Within SCAN, Cu$_5$Mo$_2$Ti$_3$ [P3m1] (at 10 GPa) (remark: doubtful: the average over energy may be far from the value at the Fermi level itself, and can even change the other way) is found to have a density of states within about 0.2 eV of the Fermi level of 0.870 states/eV per atom. Within GGA-PBE, B2 TaRu [Pm$\bar{3}$m] is found to have a density of states within about 0.2 eV of the Fermi level of 1.558 states/eV per atom and a mean Fermi velocity of 3.338 10⁵ m/s. Within GGA-PBE, Cu6ZnGe [P-6m2] (-1.6% biaxial strain in the (0001) plane) is found to have a density of states within about 0.2 eV of the Fermi level of 0.290 states/eV per atom. Sr2HfNbO6 [P4/mmm] was studied in r²SCAN, where its density of states within about 0.2 eV of the Fermi level equals 0.256 states/eV per atom. Within LDA, Co$_2$RuTa [P4/mmm] is found to have a density of states within about 0.2 eV of the Fermi level of 0.973 states/eV per atom and a mean Fermi velocity of 3.430 10⁵ m/s. Mg$_2$GePBr$_3$ [P4/mmm] (on the lattice of Mg2SnPBr3) was studied in GGA-PBEsol (remark: doubtful), where its density of states within about 0.2 eV of the Fermi level equals 0.117 states/eV per atom. Within GGA-PBEsol, NiLa$_2$SiSe$_6$ [P4/mmm] (on the lattice of La2NiSiS6) is found to have a density of states within about 0.2 eV of the Fermi level of 0.382 states/eV per atom. Within r²SCAN, VMoTe$_4$ [P$\bar{6}$m2] (+0.75% biaxial strain in the (0001) plane) is found to have a density of states within about 0.2 eV of the Fermi level of 0.147 states/eV per atom, a spin polarisation near the Fermi level of 41.73 % and a largest spin moment on one atom of 1.251 μB. Within LDA, Zr2NbHfSi4 [Pm] is found to have a density of states within about 0.2 eV of the Fermi level of 0.390 states/eV per atom. Fe$_2$KSe$_2$ [I4/mmm] (at 1.5 GPa) was studied in GGA-PBE (remark: doubtful), where its density of states within about 0.2 eV of the Fermi level equals 0.507 states/eV per atom. NbZrBa$_2$O$_6$ [P4/mmm] (-2.4% biaxial strain in the (100) plane, other dimensions held) was studied in GGA-PBE, where its density of states within about 0.2 eV of the Fermi level equals 0.196 states/eV per atom. Hg$_2$SrTl [Fm$\bar{3}$m] was studied in r²SCAN, where its density of states within about 0.2 eV of the Fermi level equals 0.523 states/eV per atom and its mean Fermi velocity equals 8.719 10⁵ m/s.